Simulation summary

[HSE06] substitutional vanadium on the silicon site in the vicinity of the polar-face 4H-SiC/SiO2 interface, in 4H-SiC, 1.3 Å from C-face SiO2/4H-SiC(000-1) interface 2, site coordinated by 4 C (remark: one site in one model; this method missed its lab check): Fermi contact coupling of 51V at the atom carrying the most spin, charge state -3 = -149.1 MHz